We ran DFT-r2SCAN on polar Pca2₁ ZrO2 with cation-site fractions of 3.12% In and 3.12% Nb (stress-free, one quasi-random Zr30InNbO64 cell, single domain, axis 1 the long one and 3 along the polarization as counted from fluorite) (remark: not checked against measurements) and found that its elastic constant C11 is 336 GPa, its elastic constant C22 is 381 GPa, its elastic constant C33 is 375 GPa, its elastic constant C23 is 124 GPa, its elastic constant C13 is 96 GPa and its elastic constant C12 is 128 GPa.
When B on Si's site next to interstitial Cr in diamond cubic Si (space group Fd-3m) (charge 0, spin 5/2, about C3v symmetry, nucleus: Si with 4 Si at 2.34 to 2.46 Å and 1 Cr at 2.48 Å, 2.48 Å from the atom with the most spin, mean of 3 alike) is calculated with DD-PBE0 on HSE06 geometries, the net spin on the atom (in its Voronoi cell) is 0.128 electrons.
When RuF5(g) + 5/2 SiH(CH3)3(g) = Ru(s) + 5/2 SiF(CH3)3(g) + 5/2 HF(g) is calculated with ωB97M(2) with measured sublimation enthalpies (remark: the same calculation in ωB97M-V missed its lab check), the reaction enthalpy at 298 K is -9.15 eV.
When a free-standing 0.71 nm thick (111) film of Al3 Sc1 (space group Pm-3m, cubic) (3 atomic layers, with 3.5 Cl atoms/nm² adsorbed in an ordered layer on the top face, 300 K, current along [10-1], by projection on atomic spheres) is calculated with DFT-r2SCAN, the share of the ballistic conductance (on the adsorbed Cl) is 1.8 %, the share of the ballistic conductance (layer 1 from the top, Al/Sc) is 29.7 %, the share of the ballistic conductance (layer 2 from the top, Al/Sc) is 37.0 % and the share of the ballistic conductance (layer 3 from the top, Al/Sc) is 31.5 %.